Formula & Case & Theory & Remark & Result \\
\hline
alpha-quartz silica & F interstitial paired with a P dopant on a Si site, charge +1, spin 1/2, about C1 symmetry, nucleus: P with 4 O at 1.51 to 1.53 Å, part of the defect, 6.15 Å from the atom with the most spin & DD-PBE0 on HSE06 geometries & HSE06, which gave the structure, may spread the hole too far; the isotropic part lacks core polarization & isotropic ³¹P hyperfine coupling constant 0.07 MHz; anisotropic part of the ³¹P hyperfine tensor, (A∥ − a$_{iso}$)/2 0.14 MHz \\
gas-phase reaction GaH2(OiPr) → GaH3 + Me2CO & - & PBE0-D3(BJ) & not checked against measurements & ΔrH(298 K) 115.8 kJ mol⁻¹; ΔrS(298 K, 1 bar) 155 J/(mol K) \\
gas-phase Te(OH)⁺ production via e⁻ + Te(OH)$_{2}$ → Te(OH)⁺ + OH + 2e⁻ & - & r2SCAN-D4//ωB97X-D3(BJ) & not checked against measurements & thermodynamic energy threshold E$_{thr}$ at 0 K 11.32 eV \\
Zr-substituted wurtzite Zn$_{0.67}$Mg$_{0.33}$O (cation-site fraction 2.08%) with compensating cation vacancies (cation-site fraction 2.08%) & fully relaxed, single Zn$_{30}$Mg$_{16}$ZrO$_{48}$ SQS, single domain & DFT-LDA & not checked against measurements & elastic stiffness C$_{11}$ 202 GPa; elastic stiffness C$_{12}$ 124 GPa; elastic stiffness C$_{13}$ 109 GPa; elastic stiffness C$_{33}$ 147 GPa; elastic stiffness C$_{44}$ 42 GPa \\
4H-silicon carbide & Ni dopant on a Si site, h configuration on the Si sublattice, M(q = 0) = 2 μ_B, M(q = -1) = 3 μ_B & HISS & such values missed their lab check & photon energy of vertical emission on electron capture at charge 0, if radiative 2.41 eV; vertical photoionization energy for electron emission from charge state -1 2.99 eV; classical (Franck-Condon) emission energy for radiative hole capture at charge -1 0.69 eV; vertical optical ionization energy, hole to the valence band, initial charge state 0 1.27 eV \\
gaseous CF3COF & name: trifluoroacetyl fluoride & ωB97X-D3(BJ) & - & algebraically smallest Hirshfeld charge of an individual fluorine atom -0.07 e; most positive F net atomic charge by Hirshfeld partitioning -0.05 e; algebraically smallest Hirshfeld charge of an individual carbon atom 0.21 e; most positive C net atomic charge by Hirshfeld partitioning 0.22 e; Hirshfeld charge of the oxygen atom -0.19 e \\
hydroxylated α-Al2O3(0001), with 15.3 bridging OH per nm² & reaction O-H* + Hf(OtBu)4 → O-Hf(OtBu)3* + tBuOH (first ligand exchange), 1.37 nm² cell & transition-state theory on r2SCAN+rVV10 & this method missed its lab check on barriers; crowded by its periodic images & log10 of the rate coefficient in s⁻¹ for crossing the barrier out of the adsorbed state at 100 °C 8.8; log10 of the rate coefficient in s⁻¹ for crossing the barrier out of the adsorbed state at 200 °C 9.6; log10 of the rate coefficient in s⁻¹ for crossing the barrier out of the adsorbed state at 300 °C 10.2; log10 of the rate coefficient in s⁻¹ for crossing the barrier out of the adsorbed state at 400 °C 10.6 \\
gaseous HfCl3Br⁺ & doublet, cation of: bromotrichlorohafnium & ωB97X-D3(BJ) & - & Hirshfeld charge of the hafnium atom 0.80 e; algebraically smallest Hirshfeld charge of an individual chlorine atom -0.06 e; most positive Cl net atomic charge by Hirshfeld partitioning 0.04 e; Hirshfeld charge of the bromine atom 0.26 e; Hirshfeld spin population on the Hf atom 0.00; minimum Cl atomic spin population (Hirshfeld) 0.00 \\
uncovered monoclinic HfO$_{2}$ ($\bar{1}$11) & reaction Hf(OiPr)4* + 4 H* (on O) → Hf vacancy holding 4 H + Hf(OiPr)4(g) at a top Hf atom (originally bonded to 6 O), periodic surface cell, 1.31 nm² in area & r2SCAN+rVV10 & not checked against measurements; crowded by its periodic images; the last uptake includes an O atom's return to its site & energy to desorb the etch product 4.66 eV \\
[Au(C$_{2}$H$_{3}$N$_{3}$)(H$_{2}$O)$_{3}$]³⁺ in aqueous solution & square planar, singlet, ligand bound by 1 ring N, protonated at ring N; ligand, in any protonation state: 1,2,4-triazole & ωB97M-V/SMD//B3LYP-D4 with no outer waters & - & HOMO level -11.612 eV; orbital energy of the possibly diffuse LUMO -2.846 eV; gas-to-solution transfer energy (continuum solvent model) -1892.6 kJ mol⁻¹; dipole moment about the center of mass 6.09 D \\
Si$_{3}$N$_{4}$ on polar GaN surfaces & Si atom (bonded to 3 N at 1.68 to 1.73 Å and 1 Si at 2.30 Å; 2.0 Å from the defect's centre; 5.1 Å into the amorphous Si3N4 from the interface at the N face (000-1) of GaN) at an N vacancy (charge 0; spin moment 1 μB; 5.1 Å into the amorphous Si3N4 from the interface at the Ga face (0001) of GaN) in a stack & HSE06 hybrid DFT & one small model of the interface; includes a wider rearrangement of the stack; atoms move off their sites & q_Si (IAO, ground state) 1.18 e \\
an adatom of Se on free-standing monolayer 1T-PtSe2 & - & dielectric-dependent range-separated hybrid r2SCAN & depends on the cell's size; a charge is only barely stable; such values missed their lab check & trap level E$_{t}$ − E$_{v}$ (0/−) 2.42 eV; trap depth E$_{c}$ − E$_{t}$ (0/−) 0.06 eV; charge-state transition energy E(0/-1) on the absolute vacuum scale -4.03 eV \\
chlorine substituting for oxygen in amorphous Ga$_{2}$O$_{3}$ & O site initially coordinated by four Ga (1.86, 1.94, 2.05, 2.08 Å), Fermi level at the CBM, chemical potentials from ½Cl$_{2}$ and ½O$_{2}$ & HISS & a learned potential made the glass; not checked against measurements; one site in one model; includes a lasting rearrangement of the glass; a lower form of another sort isn't counted & formation energy in charge state +1 3.71 eV \\
clean Si-Co-Si trilayer-terminated CoSi$_{2}$(111) & surface Si atom (bonded to 2 Co and 3 Si, and to F of the adsorbate; level with the adsorbate-free surface's top heavy atom) beside reacted F2 (split into 2 × F (on Si)), at a coverage of 0.91/nm² & r2SCAN on r2SCAN+rVV10 geometries & other products may be lower & ground-state partial charge on Si from Bader analysis 1.12 e; Bader atomic charge q(Si) in the core-hole final state, hole charge counted 0.34 e \\
otherwise H-covered GaN(0001) & reaction NH3(g) + CH3* → NH2* + CH4(g) (exchange with a surface group; the molecule's H atom bonds to the surface group's C atom, and the rest of the molecule stays on the surface) at a surface In atom next to Ga, H on three top atoms in four, a neighbouring Ga bears H, 1.05 nm² cell & r2SCAN+rVV10 & not checked against measurements & E$_{ads}$ before reaction (negative = bound) -1.92 eV; reaction energy from separated reactants to separated products -0.93 eV; energy change from separated reactants to products still adsorbed on the surface -1.26 eV; desorption energy of the gas-phase product 0.34 eV \\
gas-phase reaction SiHMe3 + H2O → SiMe3(OH) + H2 & - & transition-state theory on ωB97M(2)//PBE0-D3(BJ) & not checked against measurements; the barrier from the reactants' complex may be much higher & common logarithm of the pseudo-unimolecular rate constant in s⁻¹ at 200 °C with the co-reactant at 100 Pa -15.1; common logarithm of the pseudo-unimolecular rate constant in s⁻¹ at 300 °C with the co-reactant at 100 Pa -12.0; common logarithm of the pseudo-unimolecular rate constant in s⁻¹ at 400 °C with the co-reactant at 100 Pa -9.8 \\